formula & system & functional & remark & min E_seg vs. interstitial solute in bulk Rh (E_seg < 0: segregation favored) [eV] \\
\hline
B at the Rh(111)/TaN(0001) coincidence interface with N-terminated WC-type TaN & one solute atom per 1.00 nm², matched at 16:13 surface cells, rotated by 13.9°, TaN strained by 1.5% and 1.5% & RPBE & not checked against measurements; an idealized interface, with no sites tried inside the TaN & -0.23 \\